{"formula": "tetragonal Re₃Mo₄W₅C₁₂", "sg": "#123", "xc": "DFT (r2SCAN)", "shear modulus [GPa]": 153, "tensile modulus [GPa]": 393}
{"formula": "In(SeO3)Cl", "sg": "Pnma", "xc": "r2SCAN+rVV10", "orientation-averaged dn/dp [10⁻³ per GPa]": 22.28, "highest photoelastic stress coefficient [per TPa]": 16.67, "maximum acousto-optical figure of merit n⁶p²/(ρv³) for longitudinal sound waves [10⁻¹⁵ s³/kg]": 26.47, "maximum Brillouin figure of merit n⁷p²/(ρv) [10⁻⁹ m² s/kg]": 399}
{"formula": "monoclinic Tb₅S₇", "sg": "#12", "xc": "r2SCAN+rVV10", "spin polarization of the current (negative for minority spin) [%]": 0.00, "√⟨v_F²⟩ [10⁵ m/s]": 6.25, "ħω_p (minimum over directions) [eV]": 0.99, "ρ0λ [10⁻¹⁶ Ω m²]": 64.1, "resistivity–mean free path product along the most favorable axis [10⁻¹⁶ Ω m²]": 28.8, "ρλ figure of merit along the least favorable axis [10⁻¹⁶ Ω m²]": 279.0}
{"formula": "hexagonal Zr₃O", "sg": "#182", "xc": "DFT (r2SCAN)", "ρph(300 K) along the best-conducting direction (r2SCAN, SOC-corrected where applicable) [μΩ-cm]": 64.64}
{"formula": "tetragonal AlMg₂Li₄Si", "sg": "#115", "xc": "DFT (r2SCAN)", "lowest principal value of ρe-ph at room temperature from the r2SCAN functional [μΩ-cm]": 11.71, "maximum-to-minimum directional resistivity ratio from the r²SCAN functional": 1.57, "electrical resistivity due to phonon scattering at 77 K, calculated with Ziman's formula and the r2SCAN functional [μΩ-cm]": 1.53, "phonon-limited (1/ρ)(dρ/dT) at room temperature from r2SCAN [% per K]": 0.394, "Drude relaxation time at room temperature (r2SCAN) [fs]": 21.1, "r2SCAN plasma frequency [eV]": 4.17}
{"formula": "monoclinic vanadium(V) oxide", "sg": "#9", "xc": "r2SCAN+U", "ion-clamped dielectric constant": 5.12, "frequency of the lowest-lying optical mode [cm-1]": 78, "highest zone-centre phonon wavenumber with the longitudinal-optical (LO) correction [cm-1]": 1083, "largest principal refractive index": 2.48, "largest principal component of the Born dynamical charge on vanadium [e]": 9.07, "measured": "V2O5 (Pmmn): electronic permittivity = 4"}
{"formula": "ZrNb7", "sg": "Im-3m", "xc": "isotropic Eliashberg theory in PBEsol", "isotropic Migdal–Eliashberg critical temperature [K]": 16.7}
{"formula": "triclinic Sn₇Bi₄Te₁₃", "sg": "#2", "xc": "hybrid DFT (HSE06)", "remark": "without spin-orbit coupling", "computed Eg [eV]": 0.36}
{"formula": "Zr2Ag5B2", "sg": "P-3m1", "case": "spin-orbit: if heavy", "xc": "DFT (r2SCAN)", "electrical resistivity due to phonon scattering at room temperature along the least resistive direction [μΩ-cm]": 11.95, "maximum-to-minimum directional resistivity ratio": 5.93, "r2SCAN Ziman electron-phonon resistivity at 77 K, SOC-corrected where applicable [μΩ-cm]": 2.89, "(1/ρ)(dρ/dT) of the phonon-limited resistivity at room temperature in r2SCAN with any SOC correction [% per K]": 0.366, "electron Drude lifetime τD at room temperature from r2SCAN, with spin–orbit correction if any [fs]": 15.8, "plasma frequency (r2SCAN, with any SOC correction) [eV]": 4.32}
{"formula": "C14 Laves phase Cu₃Mg₂Si", "xc": "DFT (r2SCAN)", "bulk modulus K [GPa]": 110}
{"formula": "rhombohedral Y₃CaO₂N₂", "sg": "#166", "case": "(0001) facet", "xc": "DFT (r2SCAN)", "surface energy γ [J/m2]": 1.29}
{"formula": "tetragonal Nb₂Hf₂Ba₃NaO₁₂", "sg": "#115", "xc": "DFT (r2SCAN)", "magnetization M [μB/atom]": 0.00}